GGA-PBE gives a freestanding sheet of Ga6 S1 Se2 Te3 a mixing enthalpy ΔH_mix with respect to Ga2TeSe and Ga2TeS in the same 2D structure of 0.510 meV atom⁻¹.